DFT results

monoclinic SSe$_{3}$SnTe$_{2}$Zr$_{2}$ in Cm, monoclinic was studied in OFR2, where its density of states within about 0.2 eV of the Fermi level equals 0.242 states/eV per atom.
RhN2 in Pnnm (-0.8% uniaxial strain along [010]) was studied in DFT-LDA, where its density of states within about 0.2 eV of the Fermi level equals 0.547 states/eV per atom.
Within DFT (PBEsol), rhombohedral ordered Mg$_{0.5}$Zn$_{0.5}$La$_{2}$Ag in R-3m, rhombohedral (+0.5% uniaxial strain along [0001]) is found to have a density of states within about 0.2 eV of the Fermi level of 1.125 states/eV per atom, an energy relative to the unstrained cell of 0.146 meV/atom and a uniaxial stress, positive in tension of 0.355 GPa.
orthorhombic RhRu$_{3}$ in Pmm2, orthorhombic was studied in LAK, where its density of states within about 0.2 eV of the Fermi level equals 0.864 states/eV per atom and its mean Fermi velocity equals 5.232 10⁵ m/s.
trigonal NbS$_{2}$Se$_{4}$Sn$_{2}$ in P3m1, trigonal (-2.4% biaxial strain in the (0001) plane) was studied in rev-vdW-DF2, where its density of states within about 0.2 eV of the Fermi level equals 0.538 states/eV per atom, its energy relative to the unstrained cell equals 13.01 meV/atom and its mean in-plane stress, positive in tension equals -3.468 GPa.
Within DFT-LDA, PbSi7C2 in Cm is found to have a density of states within about 0.2 eV of the Fermi level of 0.068 states/eV per atom.
Within DFT-LDA, orthorhombic InOTi$_{3}$ in Cmcm, orthorhombic is found to have a density of states within about 0.2 eV of the Fermi level of 0.626 states/eV per atom.
tetragonal FeNiPt$_{2}$ in P4/mmm, tetragonal (+2.25% shear strain between [110] and [001]) was studied in hybrid DFT (HSE06), where its density of states within about 0.2 eV of the Fermi level equals 0.267 states/eV per atom, its spin polarisation near the Fermi level equals -39.50 % and its largest spin moment on one atom equals 3.735 μB.
Ca2NiAu3Ga4 in P-4m2 (+2.4% biaxial strain in the (100) plane) was studied in DFT-LDA, where its density of states within about 0.2 eV of the Fermi level equals 0.487 states/eV per atom.
B2 CoGa in Pm-3m, cubic (at 5 GPa) was studied in HISS, where its density of states within about 0.2 eV of the Fermi level equals 0.235 states/eV per atom and its mean Fermi velocity equals 3.893 10⁵ m/s.
Li2RhGa in F-43m (-1.2% biaxial strain in the (001) plane) was studied in GW (G₀W₀@PBEsol), where its density of states within about 0.2 eV of the Fermi level equals 0.336 states/eV per atom and its mean Fermi velocity equals 7.584 10⁵ m/s.
Within TASK, monoclinic Cr$_{7}$Ga$_{3}$ in C2/m, monoclinic (remark: doubtful) is found to have a density of states within about 0.2 eV of the Fermi level of 0.376 states/eV per atom, a spin polarisation near the Fermi level of -4.69 % and a largest spin moment on one atom of 3.605 μB.
tetragonal Au$_{2}$SbSn in P4/mmm, tetragonal was studied in DFT-LDA, where its density of states within about 0.2 eV of the Fermi level equals 0.443 states/eV per atom and its mean Fermi velocity equals 11.38 10⁵ m/s.
Within DFT (r2SCAN), trigonal Pt$_{3}$Ti$_{2}$W in P3m1, trigonal (at 12 GPa) (remark: doubtful: the average over energy may be far from the value at the Fermi level itself, and can even change the other way) is found to have a density of states within about 0.2 eV of the Fermi level of 0.707 states/eV per atom.
Within hybrid DFT (HSE06), Ti in P6/mmm is found to have a density of states within about 0.2 eV of the Fermi level of 0.419 states/eV per atom and a mean Fermi velocity of 2.605 10⁵ m/s.
Within hybrid DFT (HSE06), Hf8Mo in I4/mmm (on the lattice of Ta8Mo) is found to have a density of states within about 0.2 eV of the Fermi level of 0.987 states/eV per atom.